Nb$_{3}$C$_{2}$As (P6$_{3}$/mmc); DFT (r2SCAN); ΔH$_{f}$: -0.70 eV/atom
Cd3Zn2SeSTe3 (Cm); optB88-vdW (remark: doubtful: it includes the strain energy of another functional's geometry); ΔH$_{f}$: -0.49 eV/atom